Calculated properties

GaAl2Sb3 [I-4m2] by DFT-PBEsol (remark: doubtful) → elastic stiffness constant C33 80.34 GPa
CsCl-type AlPd, uniaxial strain ε = -0.8% along [110] by DFT-PBEsol (remark: without LO-TO splitting) → top zone-centre optical mode 244 1/cm
ordered CdSe₀.₅Te₀.₅ [P3m1] by DFT-PBEsol → mean atomic volume 31.1 Å3/atom
MnCrF5 [C2/c] by PBE+U → magnetic moment 1.14 Bohr magnetons per atom
SnS₂ [Fd-3m] by r2SCAN+D3(BJ) → mean atomic volume 23.1 Å3/atom
eta2-AlCu [C2/m], +2.4% biaxial strain in the (100) plane, other dimensions held by DFT-r2SCAN → computed bandgap energy 0.00 eV; vs measured: unstrained AlCu (C2/m): band gap = 0 eV (metallic, no gap)
RuCoPtSi6 [Imm2], +1.5% biaxial strain in the (100) plane by DFT-PBEsol → average DOS within approximately ±0.2 eV of the Fermi level 0.232 states/eV per atom, strain energy 5.751 meV per atom, mean in-plane stress σ_∥ (positive = tensile) 4.167 GPa
beta-Co, at 20 GPa by DFT-PBE (remark: doubtful) → magnetic moment 1.60 Bohr magnetons per atom; vs measured: Co (fcc, Fm-3m) at ambient pressure: saturation moment per atom = 1.7 μB (approximate value)
ordered Ge₀.₅Si₀.₅O₂ [Cmmm], uniaxial strain ε = +0.5% along [100] by rigid-ion Morse (force field) → strain energy 0.236 meV per atom, stress along the uniaxial loading direction (positive for tension) 1.683 GPa
In₂Ga₃AuSb₆ [P3m1] by PET-OMAD-S (machine-learned potential) → formation energy per atom -0.02 eV atom⁻¹
CoNi₃Si₄ [R3], uniaxial strain ε = +2% along [0001] by DFT-PBEsol → mean transverse normal strain -0.624 %
Pt₄Ni₄Ge₃Si₅ [Pm] by revTPSS (remark: doubtful: it includes the strain energy of another functional's geometry) → formation energy per atom -0.57 eV atom⁻¹